Simulation summary

copper aluminum ditelluride in I-42d, #122, light: 520, lifetime: 1, gap: HSE06, bands: semilocal by HSE06, with r2SCAN's spin-orbit correction -> calculated band gap in the cell 2.06 eV [measured: band gap 2.06 eV (chalcopyrite, 300 K)]
C6ON4Se4 in Cm, #8 by HSE06+D3 -> net magnetic moment 0.00 μB per atom